DFT results

rev-vdW-DF2//r2SCAN+rVV10 predicts that the reaction F* + H* → HF(g) (recombinative desorption) at two neighbouring top atoms (C-F and C-H) on 4H-SiC(0001̄) passivated with hydrogen except at the sites involved (in-plane supercell area of 0.98 nm²) (remark: r2SCAN+rVV10 missed its lab check on barriers; a spin crossing wasn't calculated) has an activation energy E_a of 2.78 eV, a reverse activation energy relative to the adsorbed products of 0.30 eV and an effective activation barrier E_eff (maximum height of any state above any preceding state, desorption included) of 2.93 eV.
r2SCAN meta-GGA gives Nb substituting for Mg in rock-salt MgO (spin-polarized, total moment 1 μB at charge state +2 and 2 μB at charge state +1) (remark: this method missed its lab check) a (2+/+) double donor level above the valence band of 2.88 eV and a (2+/+) double donor level below the conduction band of 2.81 eV.
r2SCAN+rVV10 predicts that the band of the in-plane vibration of H bonded to three Ru (mixed with the bend of CH bonded to two C and Ru; the lower in wavenumber of 2 such; 2 modes per cell) at the reacting site before the step C5H5* + H* → CpH (earlier: CpH dissociates at a bond to H) on adsorbate-free Ru(0001) (in-plane cell area of 1.0 nm²) (remark: such values missed their lab check in r2SCAN+rVV10) has an ω_harm (lowest mode of the band) of 882 cm⁻¹ and a highest harmonic frequency in the band of 888 cm⁻¹.
ωB97M-V/C-PCM//B3LYP-D4 with no outer waters predicts that the complexation equilibrium Ag(C₂H₇NO)(H₂O)⁺ + C₂H₇NO = Ag(C₂H₇NO)₂⁺ + H₂O in aqueous medium (ligand, in any protonation state: ethanolamine) (remark: the same calculation in ωB97M-V/SMD missed its lab check) has a log10 K_assoc at T = 25 °C of 6.6.
r2SCAN meta-GGA gives Clᵢ diffusion in hexagonal TaN (P6̄m2, No. 187) (resting state: Cl_N + kicked-out N) (remark: not checked against measurements; the small cell strains the interstitial, raising its energy; the small cell strains the saddle, raising its energy; a lower path may have been missed; reaching this path from the most stable site may cost more) a classical migration barrier in the [001] direction (no zero-point correction) of 4.13 eV and an energy barrier to diffusion along [001] with zero-point correction of 4.12 eV.
HSE06 band edges on the r2SCAN+rVV10 line-up gives a shorted capacitor of polar (Pca21) ZrO2 (001) between Mo(110) electrodes (8 cation planes thick, bcc Mo strained to fit the film, abrupt single-domain model, polarization counted from cubic fluorite, with 1 O added for each outermost cation at its top interface, polarized toward the top interface) (remark: this method missed its lab check) an electron barrier height for polarization directed away from the interface of 1.80 eV, an electron SBH at the interface on the head side of the polarization vector of 1.82 eV, a hole Schottky barrier height with polarization pointing away from the interface of 3.75 eV and a hole injection barrier at the electrode to which the polarization points of 3.72 eV.
r2SCAN+rVV10 gives a Zr atom (bonded to 3 N and 5 C, and to Si and Ni of the surface) of intact adsorbed ZrCp(NMe2)3 on bare NiSi(010), in the setting Pnma, whose b is the shortest axis (coverage 0.44 per nm²) (remark: the thin slab distorts; the surface is metastable, as it has a lower form; partly dissociated, with a bond stretched by over 18%) a height along the surface normal, measured from the adsorbate-free slab's topmost heavy atom of 2.5 angstrom.
DFT (PBEsol) gives Nb at the Rh(111)/α-Al₂O₃(0001) coincidence interface with Al-terminated α-Al₂O₃ (area per solute 0.75 nm², supercell with 3:1 surface cells, rotation angle 30°, in-plane strains in Al₂O₃ of -2.2% and -2.2%) (remark: the same calculation in r2SCAN missed its lab check; an idealized interface, with no sites tried inside the Al2O3; the cell's two interfaces act on each other across the thin layer; a lower structure may exist) a Rice-Wang change in work of separation per solute atom, solute on the Rh fracture surface (negative if embrittling) of -0.09 eV.
r2SCAN ΔSCF on r2SCAN+rVV10 geometries predicts that an N atom (in C4H13N2Si; bonded to 2 C and Si; accepting an H bond from O) of the adsorbed product of the step O-H* + SiH(NMe2)3 → O-SiH(NMe2)2* + HNMe2 on hydroxylated wurtzite ZnO(10-10), with 3.0 terminal OH, 3.0 bridging OH and 3.0 H2O per nm² (coverage 0.75 per nm²) (remark: not checked against measurements; the product may have lower forms) has an E_B(N 1s) − E_B(N 1s, N bonded to 2 C and Si in gas-phase SiH(NMe2)3) of -0.15 eV, a N 1s core-electron binding-energy shift excluding final-state relaxation, relative to N coordinated by 2 C and Si in gas-phase SiH(NMe₂)₃ of 0.81 eV and a final-state effect in the N 1s core-level binding energy shift with respect to N coordinated to 2 C and Si in gas-phase 3DMAS of -0.96 eV.
rev-vdW-DF2 gives atomic I adsorbed on Si-terminated tetragonal MoSi2(112) precovered with 1.8 C6H6 per nm² (1.65 nm² cell) (remark: an adsorbed state may be short-lived) a q_ads (Bader) of -0.46 e, a ΔΦ_ads of 0.25 eV and an ω_max of the adsorbate (harmonic) of 114 cm⁻¹.
harmonic transition-state theory on r2SCAN+rVV10//rev-vdW-DF2 predicts that SiClF₂* → SiF₂* + Cl* on Si-terminated ZrSi₂(021) (c < a < b) (remark: the same calculation in rev-vdW-DF2 missed its lab check on barriers) has a log10 of the forward rate constant in s⁻¹ at 200 °C of 5.3, a log10 of the forward rate constant in s⁻¹ at 300 °C of 6.5, a log10 of the forward rate constant in s⁻¹ at 400 °C of 7.3 and a log10 of the reverse rate constant in s⁻¹ at 300 °C, per site at unit coverages of 1.2.
transition-state theory on HSE06-D3(BJ)//r2SCAN+rVV10 with a ωB97M-V cluster correction predicts that the reaction SiH3CH3(g) → SiH3* + CH3* (dissociative adsorption) at the two atoms of the upper terrace's last dimer (bare Si and bare Si) on stepped Si(001)-(2×1) with rebonded SB steps, H-terminated except at the reaction site (A = 4.73 nm² per surface cell) (remark: r2SCAN+rVV10 missed its lab check on barriers; a bare dimer is flat rather than buckled in some state) has a log10 of the rate coefficient in s⁻¹ for crossing the barrier out of the adsorbed state at 800 °C of 6.1 and a log10 of the rate coefficient in s⁻¹ for crossing the barrier out of the adsorbed state at 1000 °C of 7.1.
HSE06 ΔSCF on r2SCAN+rVV10 geometries predicts that a C atom (in C7H9Ru; bonded to H, 2 C and Ru; one of 4 alike) of the adsorbed product of the step O-H* + Ru(EtCp)2 → O-Ru(EtCp)* + EtCpH on hydroxylated monoclinic HfO2(-111), with 2.3 terminal OH and 2.3 bridging OH per nm² (coverage 0.76 per nm²) (remark: not checked against measurements; the product may have lower forms) has a core-level C 1s binding-energy shift (relative to C bonded to H, 2 C and Ru in gaseous Ru(EtCp)2, the lower in binding energy of 2 such) of 0.04 eV.
LAK on r2SCAN geometries predicts that an O atom (neighbours Zn at 2.02 Å (which has 4 O), In at 2.08 Å (5 O), In at 2.09 Å (6 O); 2.38 Å from the defect) at interstitial H (charge -1; as H on metal; nearest metals In at 1.8 Å, Zn at 2.0 Å, In at 2.6 Å, Ga at 3.0 Å and Ga at 3.2 Å) in In-Ga-Zn oxide (amorphous, 4:1:1 metal atomic ratio) (remark: such values missed their lab check; a learned potential made the glass; usually not the lowest form at this charge) has a ¹⁷O quadrupolar coupling constant C_Q of 4.75 MHz and a η (EFG) of 0.22.
r2SCAN meta-GGA predicts that an added helium atom in amorphous TaN (mean across supercells) (remark: not checked against measurements; a learned potential made the glass) has a zero-point correction to the solution energy at the most stable site (from He gas) of 0.07 eV.
r2SCAN with HSE06 band edges + a polaron self-interaction correction predicts that Hf substituting for In in cubic ordered In₀.₂₅Al₀.₇₅P (P4̄3m, No. 215) (alloy with ordered site occupancies) (remark: spin-orbit coupling matters here, and is left out; less sure for a partly filled d or f shell; the host's gap may be too narrow; this method missed its lab check) has a (+/0) donor level above the valence band of 1.89 eV and a (+/0) donor level below the conduction band of 0.52 eV.
r2SCAN meta-GGA gives an O atom (bonded to 1 In and 2 Zn at 1.90 to 2.09 Å) in a-InZnO (In:Zn = 1:5) (defect-free, melt-quenched sample 3) (remark: such values missed their lab check; a learned potential made the glass) a ¹⁷O quadrupolar coupling constant C_Q of 2.55 MHz and a η (EFG) of 0.64.
HSE06 hybrid DFT predicts that Ti substituting for Al in wurtzite AlN (charge -1, spin 1, about C3v symmetry, nucleus: Al with 4 N at 1.84 to 1.92 Å, 3.22 Å from the atom with the most spin, mean of 3 alike) (remark: the isotropic part lacks core polarization) has a principal ²⁷Al hyperfine coupling of smallest magnitude of 1.93 MHz, an aluminum-27 A-tensor principal value ranked second by magnitude of 2.65 MHz and a largest-magnitude principal component of A(²⁷Al) of 2.98 MHz.
r2SCAN meta-GGA gives N-decorated O vacancy near the interface of amorphous Al₂O₃ on amorphous InGaZnO₄ (a-InGaZnO₄ side of interface 1, d = 1.5 Å) (remark: one site in one model; the glass itself may hold the carrier; the defect moves or rebonds away from this site; the same calculation in HSE06 missed its lab check) a (+4/+1) charge transition level above the VBM of amorphous InGaZnO₄ of 1.01 eV.
r2SCAN meta-GGA gives O substituting for As next to C substituting for As in zinc-blende AlAs (charge 0, Cs symmetry, local vibrational mode: the 6th highest of 12 found about its light atoms, mostly of atoms other than the defect's C and O) (remark: further local modes may be missing; may lie within the host's longitudinal optical band) a harmonic frequency of 419 cm⁻¹.
HSE06 hybrid DFT gives Au substituting for Hf in ordered Hf₀.₅Zr₀.₅O₂ (Pc, No. 7) (polar orthorhombic phase, Hf and Zr in alternate (001) planes, charge -2, spin 1/2, about C1 symmetry, nucleus: Hf with 7 O at 2.05 to 2.26 Å, 3.68 Å from the atom with the most spin) (remark: hardly checked against measurements for such a metal; the isotropic part lacks core polarization) an isotropic hyperfine coupling constant of ¹⁷⁷Hf of 1.64 MHz and a dipolar ¹⁷⁷Hf hyperfine coupling constant T (A∥ = a_iso + 2T) of 0.53 MHz.
r2SCAN+rVV10 predicts that the ligand transfer F* + Al(CH3)3 → CH3* + AlF(CH3)2, which hands CH3 to a top Al atom (originally bonded to 2 O and 2 F; already with 1 CH3 in place of as many F) on fluorinated α-Al₂O₃(0001) with 10.2×10¹⁴ F/cm² (surface area of 1.37 nm² per cell) (remark: this method missed its lab check on barriers; a higher saddle may lie on the way; a lower path may exist; the saddle may be that of another motion; the starting surface has a lower form) has an E(TS) − E(adsorbed state) of 0.83 eV and a TS energy relative to separated reactants of -0.57 eV.
ωB97M-V/C-PCM//B3LYP-D4 predicts that the oxidative attack of HO₂⁻ on the Si–Si bond of the Si(SiH₃)F₂–SiH₃ cluster model of Si in water (1 further explicit water, etchant at 1 mol/L, multistep oxidation) (remark: this method missed its lab check; the change with temperature is unreliable; with so few waters the barrier may be far off) has a log10 of the pseudo-first-order Eyring rate constant per bond in s⁻¹ at 80 °C and 1 mol/L etchant of 8.7.
r2SCAN meta-GGA predicts that cubic InAs (F4̄3m, No. 216) (hydrostatic tensile loading) has a 3B (3 × bulk modulus) of 172 GPa.